Computed values

compound & case & method & remark & result \\
\hline
amorphous In-Ga-Zn-O (In:Ga:Zn = 4:1:1) & In atom (bonded to 6 O; 3.17 Å from the defect) at interstitial H (charge +1; as a hydroxyl; nearest metals Zn at 2.3 Å, In at 2.6 Å, Ga at 2.7 Å, In at 2.7 Å and In at 2.9 Å) & r²SCAN & not checked against measurements; a learned potential made the glass; includes a lasting rearrangement of the glass; without the cell's charged background, about 0.2 eV higher per unit of positive charge; with the core hole its sign may differ & initial-state In 1s core-level binding energy shift relative to the In average in the defect-free film -0.40 eV; initial-state In 1s core-level binding energy shift relative to the same atom in the defect-free structure 0.26 eV \\
bromellite (BeO) & substitutional C impurity at the O site & G0W0 from r2SCAN + r2SCAN relaxation energies & an unsure finite-size correction; the host's gap may be too narrow; not converged with the cell's size; not checked against measurements & (+4/+3) defect level above the top of the valence band 2.50 eV \\
O interstitial in amorphous InGaZnO₄ & site-averaged, Fermi level at the conduction band minimum (n-type limit), ½O₂ reference & HSE06 & a learned potential made the glass; not checked against measurements, and a related check on crystals missed & charged-state formation energy (q = 0) 0.97 eV; charged-state formation energy (q = -2) -1.03 eV \\
CO on CoSi(100) with mixed Co/Si termination & periodic surface cell of 1.17 square nanometres & rev-vdW-DF2 & at best metastable in rev-vdW-DF2; a forced packing, past saturation & φ (coverage 14.5 nm⁻²) 5.98 eV; average net Bader charge on each adsorbate at 14.5 nm^-2 -0.36 e \\
the gas-phase dissociative electron attachment e⁻ + RuClBr3 → RuClBr2 + Br⁻ & - & r2SCAN-D4//ωB97X-D3(BJ) & not checked against measurements & thermodynamic energy threshold E_thr at 0 K -1.13 eV \\
free-standing α-PbO₂-type (Pbcn) TiO₂(110) slab with 3 cation layers & orientation given in the axes of a 4.5 × 5.5 × 4.9 Å cell, both faces clean & r2SCAN+rVV10 & not checked against measurements & σ_surf along the 4.88 Å cell vector (tension-positive convention) -5.19 N/m; diagonal component of the surface stress tensor perpendicular to the 4.88 Å lattice vector (tension taken as positive) -2.24 N/m; abs. shear surface stress (along the 4.88 Å cell axis) 0.00 N/m \\
amorphous indium gallium oxide with an atomic In:Ga ratio of 1:1 & Ga atom (neighbours O at 1.83, 1.84 and 1.86 Å; nearest metal Ga at 3.09 Å; 1.74 Å from the defect) at an O vacancy (charge +1; the missing O was bonded to 1 In and 2 Ga; nearest metals Ga at 1.7 Å, In at 1.9 Å, Ga at 2.5 Å, Ga at 3.3 Å and In at 3.4 Å) & r²SCAN & not checked against measurements; a learned potential made the glass; this method's Ga and In couplings were 30 to 70% too small in two measured radicals; the isotropic part lacks core polarization; this form is never the stable one in HSE06 & isotropic hyperfine coupling a_iso of gallium-69 802 MHz; smallest-magnitude principal value of the ⁶⁹Ga hyperfine tensor 749 MHz; principal value of A(⁶⁹Ga) with the second-largest magnitude 752 MHz; principal value of A(⁶⁹Ga) with the largest magnitude 906 MHz \\
AbA CaC AbA CaC AbA-stacked 5-layer MoSe₂ & stacking written from the bottom layer up, anion sites capitalized & rev-vdW-DF2 & not checked against measurements & atom-averaged electrostatic potential of layer 2 minus that of layer 1 (counting from the bottom) 61.4 mV; atom-averaged electrostatic potential of layer 3 minus that of layer 2 (counting from the bottom) -49.9 mV; atom-averaged electrostatic potential of layer 4 minus that of layer 3 (counting from the bottom) 49.9 mV; atom-averaged electrostatic potential of layer 5 minus that of layer 4 (counting from the bottom) -61.4 mV \\
reaction CHF₂CF₂CHF₂(g) + e⁻ → CHF₂CF₂CF₂(g) + H⁻(g) & parent molecule: 1,1,2,2,3,3-hexafluoropropane & B2GP-PLYP-D3(BJ)//ωB97X-D3(BJ) & not checked against measurements & thermodynamic energy threshold E_thr at 0 K 3.76 eV \\
the gas-phase ligand exchange WF6 + Zn(C2H5)2 → W(C2H5)F5 + Zn(C2H5)F & - & transition-state theory with Eckart tunneling on PW6B95-D3(BJ)//ωB97X-D3(BJ) & not checked against measurements & log10(k∞/cm³ molecule⁻¹ s⁻¹) at 100 °C -22.1; log10(k∞/cm³ molecule⁻¹ s⁻¹) at 200 °C -20.6; log10(k∞/cm³ molecule⁻¹ s⁻¹) at 300 °C -19.6; log10(k∞/cm³ molecule⁻¹ s⁻¹) at 400 °C -18.9 \\
β-Si₃N₄ & In in an interstitial position, in the lowest-energy configuration along its migration path & HSE06 & not checked against measurements & relaxation volume for q = +1, EF at the VBM 7.4 Å3; relaxation volume for q = +1, EF at the CBM 9.6 Å3 \\
gaseous CBr2I2 & name: dibromodiiodomethane & PBE0-D3(BJ)//ωB97X-D3(BJ) & - & ionisation energy (vertical) 8.99 eV \\